Q: What does WC give for neutral Sc_Hf (8-fold site) in Hf2 Nb1 O8 Sc1 (I4̄, No. 82) (24-atom simulation cell) (remark: doubtful: the moment doesn't fit the electron count, so bands are partly filled on this k-mesh)?
A: The net magnetic moment of the simulation cell (spin only) is 0.897 Bohr magnetons and the maximum site-projected spin moment is 0.054 Bohr magnetons.

Task: estimate the DSH result for Ta_Ag in chalcopyrite silver indium disulfide (I4̄2d, No. 122) (1-in-10 replacement) (remark: doubtful).
Answer: net magnetic moment of the simulation cell (spin only) 2 Bohr magnetons

Task: estimate the WC result for As_Te (6-fold site) in Ba1 Ca1 Mn1 Te3 (Cmcm, No. 63) (1-in-18 replacement) (remark: not the ground state).
Answer: net magnetic moment of the simulation cell (spin only) 29 Bohr magnetons and maximum site-projected spin moment 4.313 Bohr magnetons

Task: estimate the mBEEF result for Bi_Sn (site 1 of 2) in Ge1 Mg1 O6 Sn2 (R3, No. 146) (1-in-8 replacement).
Answer: net magnetic moment of the simulation cell (spin only) 1 Bohr magnetons and maximum site-projected spin moment 0.114 Bohr magnetons

Task: estimate the r2SCAN+D3(BJ) result for neutral Oᵢ in 6H-perovskite Ba₃LaRu₂O₉ (30-atom simulation cell).
Answer: net magnetic moment of the simulation cell (spin only) 8 Bohr magnetons and maximum site-projected spin moment 1.531 Bohr magnetons

Task: estimate the r2SCAN result for Ga_Nb in monoclinic yttrium orthoniobate (1-in-4 replacement).
Answer: net magnetic moment of the simulation cell (spin only) 2 Bohr magnetons and maximum site-projected spin moment 0.674 Bohr magnetons

Q: What does r2SCAN+rVV10 give for Se_Br in a sheet of Br1 Ca1 O1 (1-in-8 replacement)?
A: The net magnetic moment of the simulation cell (spin only) is 1 Bohr magnetons and the maximum site-projected spin moment is 0.690 Bohr magnetons.

Q: What does LDA give for Se_P in wurtzite-derived Zn₂PN₃ (1-in-6 replacement)?
A: The net magnetic moment of the simulation cell (spin only) is 1 Bohr magnetons and the maximum site-projected spin moment is 0.434 Bohr magnetons.

Task: estimate the TASK result for Sn_As in tristrontium diarsenide (C2/m, No. 12) (1-in-14 replacement).
Answer: net magnetic moment of the simulation cell (spin only) 1 Bohr magnetons and maximum site-projected spin moment 0.276 Bohr magnetons

Q: What does AM05+U give for Pd substituting for Si in Mg2SiO4 (Fd-3m) (1 in 8)?
A: The net magnetic moment of the simulation cell (spin only) is 1.999 Bohr magnetons and the maximum site-projected spin moment is 1.003 Bohr magnetons.

Q: What does rev-vdW-DF2 give for Al_Te (6-fold site) in O9 Te4 (R3̄, No. 148) (1-in-8 replacement)?
A: The net magnetic moment of the simulation cell (spin only) is 0.999 Bohr magnetons and the maximum site-projected spin moment is 0.216 Bohr magnetons.

Task: estimate the PBEsol result for In_Sn in Hf2 S3 Se3 Sn1 (P3m1, No. 156) (1-in-4 replacement) (remark: doubtful).
Answer: net magnetic moment of the simulation cell (spin only) 0.000 Bohr magnetons and maximum site-projected spin moment 0.000 Bohr magnetons

Task: estimate the r2SCAN result for a neutral Cd vacancy (site 2 of 2) in MgCd2Zn4O7 (Cm) (42-atom cell).
Answer: net magnetic moment of the simulation cell (spin only) 2 Bohr magnetons and maximum site-projected spin moment 0.105 Bohr magnetons

Q: What does r2SCAN+rVV10 give for Fe_Mg in geikielite (magnesium titanium trioxide) (R3̄, No. 148) (1-in-8 replacement)?
A: The net magnetic moment of the simulation cell (spin only) is 4 Bohr magnetons and the maximum site-projected spin moment is 3.559 Bohr magnetons.

Q: What does vdW-DF-cx give for Te_Cl in Cl2 H12 O6 Sr1 (P321, No. 150) (1-in-4 replacement)?
A: The net magnetic moment of the simulation cell (spin only) is 1 Bohr magnetons and the maximum site-projected spin moment is 0.439 Bohr magnetons.

Q: What does PBEsol give for Pb substituting for In in NaAg2InCl6 (R3) (1 in 4) (remark: doubtful)?
A: The net magnetic moment of the simulation cell (spin only) is 0.489 Bohr magnetons and the maximum site-projected spin moment is 0.054 Bohr magnetons.

Task: estimate the r2SCAN+rVV10 result for Al substituting for Mn in MnGa4 (Im-3m) (1 in 8) (remark: doubtful).
Answer: net magnetic moment of the simulation cell (spin only) 1.194 Bohr magnetons

Q: What does LDA+U give for a neutral Tl vacancy in BaTl2Cr2O8 (R-3m) (26-atom cell) (remark: doubtful)?
A: The net magnetic moment of the simulation cell (spin only) is 0.000 Bohr magnetons and the maximum site-projected spin moment is 0.000 Bohr magnetons.

Task: estimate the r2SCAN result for H_O in B2 Ba1 O6 Pb1 (R3̄, No. 148) (1-in-24 replacement).
Answer: net magnetic moment of the simulation cell (spin only) 1 Bohr magnetons and maximum site-projected spin moment 0.168 Bohr magnetons

Task: estimate the PBEsol result for Cl_O (site 2 of 3) in Cs1 O8 P2 Ta1 (C2/m, No. 12) (1-in-24 replacement).
Answer: net magnetic moment of the simulation cell (spin only) 0.999 Bohr magnetons and maximum site-projected spin moment 0.163 Bohr magnetons

Task: estimate the AM05 result for S_O (next to 2 Fe and 2 Ti) in ferrous dititanate (P1̄, No. 2) (1-in-20 replacement).
Answer: net magnetic moment of the simulation cell (spin only) 0.036 Bohr magnetons and maximum site-projected spin moment 3.543 Bohr magnetons

Task: estimate the HSE06 result for S_N (5-fold site) in Ba1 Ca1 Co1 N2 (C2/m, No. 12) (8.33% S-doped).
Answer: net magnetic moment of the simulation cell (spin only) 11 Bohr magnetons and maximum site-projected spin moment 1.813 Bohr magnetons

Task: estimate the r2SCAN+D3(BJ) result for P substituting for S in Ac2SH4 (R-3m) (1 in 7).
Answer: net magnetic moment of the simulation cell (spin only) 1 Bohr magnetons and maximum site-projected spin moment 0.589 Bohr magnetons

Q: What does LDA give for Hg_Al (site 1 of 2) in ordered Sc₀.₆₂₅Al₀.₃₇₅N (P2/m, No. 10) (1-in-6 replacement) (remark: doubtful: the moment doesn't fit the electron count, so bands are partly filled on this k-mesh)?
A: The net magnetic moment of the simulation cell (spin only) is 0.663 Bohr magnetons and the maximum site-projected spin moment is 0.099 Bohr magnetons.